Computed values

formula & theory & remark & reaction energy at infinite separation of the adsorbed species [eV] \\
\hline
reaction Rh(CH2CHCHCH2)(Cp)* + O* → Rh(CH2CHCHCH)(Cp)* + OH* on Rh(100) & r2SCAN+rVV10//rev-vdW-DF2 & this method puts whole depositions too far uphill; an adsorbate's ring lies on the surface, and has nearly left its metal & -0.38 \\